Computed values

Task: estimate the r²SCAN result for the (1 0 0) TlInSe surface (No. 12) (5.4-Å-thick slab).
Answer: electron affinity 3.22 eV

Task: estimate the GGA-PBEsol result for the (11-20) CsCrVCl6 surface (No. 149) (9.3-Å-thick slab).
Answer: electron affinity 4.65 eV